First-principles data

With r2SCAN ΔSCF on HSE06 geometries, we obtain for the mean line of the regular Si atoms inside the amorphous SiO2 in a stack of SiO2 on the polar faces of 4H-SiC (model 3) (remark: one small model of the interface; includes this model's interface dipole) a Si 2p BE (vs. 4H-SiC VBM, calibrated to one measured line) of 102.54 eV.

With HSE06 ΔSCF, we obtain for an added Si atom (bonded to 4 O at 1.63 to 1.69 Å; 2.6 Å into the amorphous InGaZn4O7 from the interface) at Si on Zn's site with added H (charge +3; 2.3 Å into the amorphous InGaZn4O7 from the interface) in a stack of amorphous InGaZn₄O₇ with an amorphous Al₂O₃ overlayer (remark: atoms' shifts narrowly missed their lab check; one small model of the interface; includes a wider rearrangement of the stack) a Si 2p core-electron binding energy (CEBE) relative to Ev of amorphous InGaZn₄O₇, after one-point calibration to experiment of 101.21 eV.